ZrBaTeO₆ [P3̄1c] was studied in DFT (r2SCAN), where its theoretical min. direct gap equals 3.51 eV and its theoretical E_g^SOC equals 3.51 eV.

Holes in pyrochlore lutetium dititanate [Fd3̄m] was studied in HSE06 + spin-orbit coupling, where its 900 K Seebeck coefficient when doped to 1e+18 carriers per cubic centimeter equals 809 uV/K, its 900 K Seebeck coefficient when doped to 1e+19 carriers per cubic centimeter equals 610 uV/K, its 900 K Seebeck coefficient when doped to 1e+20 carriers per cubic centimeter equals 412 uV/K and its 900 K Seebeck coefficient when doped to 1e+21 carriers per cubic centimeter equals 214 uV/K.

Within DFT (r2SCAN), PtCa₂O₄ [Cmmm] (300 K) is found to have a frequency at which the normalised accumulated lattice thermal conductivity reaches 50% of 93 cm⁻¹ and a frequency at which the normalised accumulated lattice thermal conductivity reaches 90% of 212 cm⁻¹.

SmSI-type hafnium chloronitride (300 K) was studied in r2SCAN+rVV10, where its frequency at which the normalised accumulated lattice thermal conductivity reaches 50% equals 71 cm⁻¹ and its frequency at which the normalised accumulated lattice thermal conductivity reaches 90% equals 173 cm⁻¹.

PdMn₂Cs₄F₁₂ [I4₁/amd] was studied in r2SCAN+U, where its average Cs vibrational frequency ω_av equals 65 cm⁻¹, its average Mn vibrational frequency ω_av equals 290 cm⁻¹, its average Pd vibrational frequency ω_av equals 179 cm⁻¹ and its average F vibrational frequency ω_av equals 265 cm⁻¹.

VMn₂S₆ [C2/m] was studied in r2SCAN+rVV10, where its average Mn vibrational frequency ω_av equals 228 cm⁻¹, its average V vibrational frequency ω_av equals 165 cm⁻¹ and its average S vibrational frequency ω_av equals 260 cm⁻¹.

Within r2SCAN+U, CoIrAsO6 [P-31c] (at 600 K) is found to have a cubic-to-harmonic force ratio in percent at classical thermal displacements of 17, a 4ph percentage of the scattering rate of heat-carrying modes of 7 and a Wigner coherence term as a percentage of total κ_L of 9.

Within DFT (r2SCAN), BaI₂·2H₂O [C2/c] is found to have a theoretical VBM–CBM gap of 4.45 eV.

Within DFT (r2SCAN), 6H-ZnBa₃Sb₂O₉ (remark: without LO-TO splitting) is found to have a top zone-centre optical mode of 754 cm⁻¹.

Ta₂GaF₁₁ [Ibam] was studied in DFT (r2SCAN) (remark: has imaginary modes), where its most negative phonon frequency equals -38 cm⁻¹ and its highest phonon frequency ω_max equals 701 cm⁻¹.

Within DFT (r2SCAN), Hf₃Se₂ [I4/mmm] is found to have a room-temperature resistivity of 28.0 μΩ-cm.

Cd₂SO₆H₂ [C2/c] was studied in hybrid DFT (HSE06), where its electronic part of the relative permittivity (ε_el) equals 2.77, its refractive index equals 1.67, its birefringence equals 0.030, its sub-bandgap reflectance equals 0.062 and its electronic polarizability α_e equals 11.6 Å³ per formula unit.

Within DFT (r2SCAN), WLu₆O₁₂ [R3̄] (300 K) is found to have a frequency at which the normalised accumulated lattice thermal conductivity reaches 50% of 47 cm⁻¹ and a frequency at which the normalised accumulated lattice thermal conductivity reaches 90% of 149 cm⁻¹.

Within r2SCAN+U, Fe₄NiZnO₈ [R3m] (300 K) is found to have a phonon thermal conductivity (κ_ph) of 21 W/m-K, a phonon thermal conductivity of the isotopically pure crystal of 21 W/m-K, a lattice thermal conductivity at a grain size of 100 nm of 8.5 W/m-K, a phonon thermal diffusivity of 6.9 mm²/s, a C_V per unit volume of 3.02 MJ/(m³ K) and a mode-heat-capacity-weighted average anharmonic linewidth as a percentage of frequency of 1.5.

Within r2SCAN + spin-orbit coupling, electrons in DyLi₃Sb₂ [P3̄m1] (remark: The undoped crystal's own electrons and holes change the coefficient by 10 μV/K or more up to 10²⁰ per cm³ at 300 K, up to 10²⁰ at 600 K and up to 10²⁰ at 900 K, and the second set's often at heavier doping and lower temperature too. Those values hang on the overlap, and on giving electrons and holes the same relaxation time. r2SCAN can close a real gap. In the DFT code and without spin-orbit coupling, HSE06 gives these bands a gap of 0.12 eV) is found to have a 300 K Seebeck coefficient when doped to 1e+18 carriers per cubic centimeter of -38 uV/K, a 300 K Seebeck coefficient when doped to 1e+19 carriers per cubic centimeter of -53 uV/K, a 300 K Seebeck coefficient when doped to 1e+20 carriers per cubic centimeter of -88 uV/K and a 300 K Seebeck coefficient when doped to 1e+21 carriers per cubic centimeter of -41 uV/K.

RhFeCa₃O₆ [R3̄c] was studied in r2SCAN+U, where its average Ca vibrational frequency ω_av equals 213 cm⁻¹, its average Fe vibrational frequency ω_av equals 238 cm⁻¹, its average Rh vibrational frequency ω_av equals 271 cm⁻¹ and its average O vibrational frequency ω_av equals 400 cm⁻¹.